## amorphous SiO2 with 4.1 OH per 100 Å² of surface, RuO4 adsorbed on a full inhibitor layer of methanesulfonic acid (bound by MeSO3H + OH* → CH3SO3* + H2O; 3.4 per nm²), 1.45 nm² of surface per supercell
HSE06-D3(BJ)//r2SCAN+rVV10 results
remark: not checked against measurements; one patch of a glass that a learned potential made; the slab has a lower form
molecular adsorption energy (negative if bound): -0.57 eV

## clean TiN(100), tricarbonyl(1,3-cyclohexadiene)ruthenium adsorbed on a full inhibitor layer of acetic acid (bound by AcOH → C2H3O2* + ½ H2; 5.6 per nm²), 1.78 nm² of surface per supercell
optB88-vdW//r2SCAN+rVV10 results
remark: not checked against measurements; its electronic state is in doubt
molecular adsorption energy (negative if bound): -0.54 eV

## Ru (0001), bare, bis(ethylcyclopentadienyl)ruthenium adsorbed on a full inhibitor layer of 1,3-dimethylimidazol-2-ylidene (bound by IMe → C5H7N2* + ½ H2; 3.8 per nm²), 1.57 nm² of surface per supercell
r2SCAN+rVV10 results
remark: not checked against measurements
molecular adsorption energy (negative if bound): -0.75 eV

## bare Cu(111), tricarbonyl(2,3-dimethylbutadiene)ruthenium adsorbed on a full inhibitor layer of acetylacetone (enol) (bound by Hacac → C5H7O2* + ½ H2; 2.7 per nm²), less one molecule per cell,, 1.48 nm² cell
optB88-vdW//r2SCAN+rVV10 results
remark: not checked against measurements; the inhibitors move aside, over an unknown barrier
molecular adsorption energy (negative if bound): -1.15 eV

## W (110), bare, MoOCl4 adsorbed on a full inhibitor layer of butanal (bound by butanal → C4H7O* + ½ H2; 4.0 per nm²), less one molecule per cell,, 1.48 nm² of surface per supercell
rev-vdW-DF2//r2SCAN+rVV10 results
remark: not checked against measurements
molecular adsorption energy (negative if bound): -3.23 eV

## amorphous Ta2O5 with 4.7 OH per 100 Å² of surface, tetrakis(dimethylamido)hafnium adsorbed on a full inhibitor layer of acetic acid (bound by AcOH + OH* → C2H3O2* + H2O; 3.9 per nm²), 1.27 nm² of surface per supercell
rev-vdW-DF2//r2SCAN+rVV10 results
remark: not checked against measurements; one patch of a glass that a learned potential made; the slab has a lower form
molecular adsorption energy (negative if bound): -0.92 eV

## non-crystalline Si3N4 with 4.3 surface NH2 and 4.3 surface NH per square nanometer, tricarbonyl(cycloheptatriene)molybdenum adsorbed on a full inhibitor layer of acetylacetone (enol) (bound by Hacac + NH2* → C5H7O2* + NH3; 3.4 per nm²), 1.16 nm² of surface per supercell
ωB97M-V//r2SCAN+rVV10 results
remark: not checked against measurements; one patch of a glass that a learned potential made; the slab has a lower form
molecular adsorption energy (negative if bound): -0.68 eV

## non-crystalline Al2O3 with an areal fluorine density of 7.2 atoms nm⁻², (dimethylamino)trimethylsilane adsorbed, 1.11 nm² of surface per supercell
optB88-vdW//r2SCAN+rVV10 results
remark: not checked against measurements; one patch of a glass that a learned potential made; the slab has a lower form
molecular adsorption energy (negative if bound): -2.03 eV

## disordered RuO2 layer on Ru(0001), with 3.8 OH per nm² (a model of ruthenium's native oxide), butanethiol adsorbed, 1.57 nm² of surface per supercell
r2SCAN+rVV10 results
remark: not checked against measurements; one patch of a glass that a learned potential made
molecular adsorption energy (negative if bound): -1.75 eV

## Mo (110), bare, bis(ethylcyclopentadienyl)ruthenium adsorbed on a full inhibitor layer of 3-hexyne (bound by hexyne → C6H9* + ½ H2; 3.3 per nm²), 1.54 nm² of surface per supercell
optB88-vdW//r2SCAN+rVV10 results
remark: not checked against measurements
molecular adsorption energy (negative if bound): -0.98 eV

## amorphous HfO2 with 6.7 OH groups per square nanometer and the Mo(CO)5 adsorbate left when Mo(CO)6 reacts and CO leaves, H2 adsorbed, 1.19 nm² of surface per supercell
optB88-vdW//r2SCAN+rVV10 results
remark: not checked against measurements; one patch of a glass that a learned potential made
molecular adsorption energy (negative if bound): -0.14 eV

## amorphous MoO3 with 4.1 OH per nm² (a model of molybdenum's native oxide), trichloro(cyclopentadienyl)hafnium adsorbed, 1.46 nm² cell
rev-vdW-DF2//r2SCAN+rVV10 results
remark: not checked against measurements; one patch of a glass that a learned potential made
molecular adsorption energy (negative if bound): -0.95 eV

## Co (0001), bare, tetrakis(dimethylamido)zirconium adsorbed, 0.84 nm² of surface per supercell
r2SCAN+rVV10 results
remark: crowded by its periodic images
molecular adsorption energy (negative if bound): -2.76 eV

## Cu2O(100) with a bridging OH density of 5.6 nm⁻², as a model of the native oxide on Cu, HfCl4 adsorbed on a full inhibitor layer of acetylacetone (enol) (bound by Hacac + OH* → C5H7O2* + H2O; 2.8 per nm²), 1.43 nm² of surface per supercell
HSE06-D3(BJ)//r2SCAN+rVV10 results
remark: not checked against measurements
molecular adsorption energy (negative if bound): -0.44 eV

## Si(110), with one H on each top Si atom, SiHCl3 adsorbed, 1.25 nm² cell
HSE06-D3(BJ)//r2SCAN+rVV10 results
remark: not checked against measurements
molecular adsorption energy (negative if bound): -0.40 eV

## amorphous TiO2 with 4.1 OH per 100 Å² of surface, bis(cyclopentadienyl)ruthenium adsorbed, 1.46 nm² of surface per supercell
rev-vdW-DF2//r2SCAN+rVV10 results
remark: not checked against measurements; one patch of a glass that a learned potential made
molecular adsorption energy (negative if bound): -0.93 eV